First-principles data

According to rev-vdW-DF2, an ordered monolayer of the phosphonic acid C11H25O3P (R-PO(OH)2 → RPO3H* + ½ H2, R = undecyl) on pristine (110) facet of Mo (4.77 molecules/nm², 1 per cell) (remark: this kind of calculation missed its lab check) has a monolayer thickness (from the uncoated surface's top atom to the molecules', not counting H) of 15.2 Å.
According to rev-vdW-DF2, an ordered monolayer of the thiol C12H23F3S (R-SH → RS* + ½ H2, R = 12,12,12-trifluorododecyl) on bare Cu(100) (4.51 molecules per nm², 2 per cell) (remark: this kind of calculation missed its lab check; without the metal adatoms that real thiolates bind) has a monolayer thickness (from the uncoated surface's top atom to the molecules', not counting H) of 15.6 Å.
At the rev-vdW-DF2 level, an ordered monolayer of the thiol C12H10S (R-SH → RS* + H*, R = biphenyl-4-yl, H* on a surface anion) on clean monoclinic HfO2(-111) (4.58 molecules/nm², 2 per cell) (remark: this kind of calculation missed its lab check; protons moved, so the layer isn't quite the equation's product) shows a monolayer thickness (from the uncoated surface's top atom to the molecules', not counting H) of 9.7 Å.